Within PBEsol, the band of the Mo-O stretch of O bonded to Mo (mixed with the Si-O stretch of O bonded to Mo and Si; the lower in wavenumber of 2 such; one mode per cell) at the reacting site after the step O-MoOCl3* + H → O-MoOCl2* + HCl (earlier: MoOCl4 binds at O-H and loses Cl as HCl) on α-cristobalite SiO$_{2}$(101) with a single-silanol density of 4.9 nm⁻² (1.6 nm² cell) (remark: the product may have lower forms) is found to have a mean length of the stretching bonds of 1.665 Å.